Computed values

Formula & Case & Method & Remark & dNN(Si–As) at q = +4 [Å] \\
\hline
luzonite Ga0.75Al0.25As & interstitial Si, an ordered alloy & DD-RSH-CAM & the guest may have taken a host atom's site & 2.36 \\